Simulation summary

formula	symmetry	system	functional	remark	result
LiAgSe	P2₁, #4	neutral Ag antisite on the Li site (Ag_Li) (4-fold site), 24-atom supercell, referenced to the pure elements	PBEsol	-	defect formation energy 1.8 eV
MgSiAs₂(010) surface	Pna2₁, #33	thickness t = 8.4 Å	HSE06@PBE	-	ionization potential 5.8 eV
Nb4C3N2	C2/m	-	PBEsol	-	density 6.931 g/cm³; mean distance to the nearest neighbour 2.128 Å; lattice constant a 9.818 Å; lattice constant b 4.315 Å; lattice constant c 6.942 Å; β of the conventional cell 134.8 °
Ga3Al2PAs4	Cm	-	PBE	-	hole mass (harmonic mean over directions) 0.153 m_e
SrHfZn2Cd2Sb4	P2/m	-	PBE	-	density of states within about 0.4 eV of the Fermi level 0.372 states/eV per atom
ordered W₀.₆Mo₀.₄(100) surface	C2/m, #12	thickness t = 13.0 Å	PBE	-	mean distance to the nearest neighbour 2.645 Å; distance between the film's outermost nuclei 11.30 Å; shortest distance between two atoms 2.560 Å
Ga₂Al₂N₂AsP	P2, #3	neutral Ga antisite on the P site (Ga_P), 32-atom supercell	r²SCAN	-	density of states within about 0.4 eV of the Fermi level 0.148 states/eV per atom
Ga₂AlPAs₂(010) surface	Imm2, #44	thickness t = 5.9 Å	PET-OMAD-S (machine-learned potential)	-	surface energy 0.7 J/m²
Al₆P₅N	P31m, #157	neutral N self-interstitial (Nᵢ), 36-atom supercell	PBEsol	-	net spin moment of the cell 1 μB; largest spin moment on one atom 0.247 μB
Sb₂Se₃	Pnma, #62	neutral missing Sb atom (v_Sb) (5-fold site), 40-atom supercell	LDA	doubtful: the moment doesn't fit the electron count, so bands are partly filled on this k-mesh	net spin moment of the cell 0.549 μB; largest spin moment on one atom 0.168 μB
HfWMo₂SeTe₇	Pm, #6	-	rev-vdW-DF2	-	mean distance from W to its 6 nearest neighbours 2.728 Å; mean distance from Hf to its 6 nearest neighbours 2.794 Å
α-Nb₂C	Pnma, #62	neutral missing C atom (v_C), supercell size: 24 atoms, chemical potential limit: C-rich	PBEsol	-	defect formation energy 3.0 eV
WOS	Cmmm, #65	-	PET-MAD-S 1.6 (machine-learned potential)	-	volume 14 Å³ per atom
AlAs	-	(10-10) film, about 14 Å thick, with Sb for the outermost As	PBEsol	-	mean distance to the nearest neighbour 2.471 Å; height between the outermost atoms 12.73 Å; distance from a replaced site to the nearest atom of the rest of the film 2.564 Å
Al2CO	R3m	(11-20) surface, 9.7 Å film	HSEsol	-	electron affinity 4.5 eV
AlAg₃	Pm3̄m, #221	neutral missing Ag atom (v_Ag), supercell size: 32 atoms, chemical potential limit: Al-rich	PET-OMat-S (machine-learned potential)	-	defect formation energy 0.6 eV
GeSi3O8	P2/m	neutral Si vacancy (site 1 of 2), 48-atom cell	PBEsol	doubtful: the moment doesn't fit the electron count, so bands are partly filled on this k-mesh	net spin moment of the cell 3.031 μB; largest spin moment on one atom 0.317 μB
InPb	R-3m	(11-20) surface, 10.5 Å film	RPBE	-	work function 3.5 eV
TiSn₃S₄TeSe₃	Cm, #8	-	PET-OMAD-S (machine-learned potential)	-	volume 24 Å³ per atom
ordered MnS₀.₅Te₀.₅(112̄0) surface	R3m, #160	thickness t = 6.3 Å	PBE	-	calculated band gap 0.0 eV
TaMoS₄	P6̄m2, #187	-	r2SCAN+rVV10	-	elastic constant C44 11.30 GPa
Th2Al5Pt	Amm2	-	r²SCAN	-	energy of formation -0.6 eV per atom
ordered GaP₀.₂As₀.₈(112̄0) surface	R3m, #160	thickness t = 6.0 Å	PBEsol	-	surface energy 0.8 J/m²
KAlMo₂O₈(101̄0) surface	P3̄m1, #164	thickness t = 4.9 Å	PBE	-	electron affinity 5.9 eV